- Si(100)-(2×1), with one F on each dimer atom, etch step (*Si)SiF3 + HF(g) → *SiH + SiF4(g) (HF breaking the last Si-Si back bond; once the site has reacted with 2 F2; Ge in place of one of the site's Si neighbours), 1.18 nm² cell: ωB97M-V//r²SCAN+rVV10 with a CCSD(T) cluster correction (remark: r2SCAN+rVV10 missed its lab check on barriers) activation barrier (from the adsorbed state) 1.77 eV, transition-state energy (relative to the separated reactants) 1.47 eV, reverse barrier (from the adsorbed products) 3.30 eV, overall barrier (largest rise from any state to a later one, desorption included) 1.77 eV